Simulation summary

formula, system, functional, remark, core-level N 1s binding-energy shift (relative to N bonded to 2 H and N in gaseous N2H4) [eV]
(101)-oriented α-cristobalite SiO2 with a single-silanol surface concentration of 4.9 × 10¹⁴ cm⁻², "N atom (in C6H19HfN4; bonded to 2 H and N, and to Si of the surface) of the adsorbed product of the step O-Hf(NEtMe)3* + N2H4 → O-Hf(NEtMe)2(NHNH2)* + HNEtMe (earlier: Hf(NEtMe)4 binds at O-H and loses NEtMe as HNEtMe), adsorption density 0.61 nm⁻²", HSE06 ΔSCF on r²SCAN+rVV10 geometries, not checked against measurements; the product may have lower forms, 0.69